First-principles data

## Ni3Ga3Ge2(0001) (No. 160), spin polarisation off
DFT (r2SCAN) results
specific surface energy: 1.18 J/m²

## MgNi3B2(20-21) (No. 180), spin polarisation off
DFT (r2SCAN) results
specific surface energy: 2.24 J/m²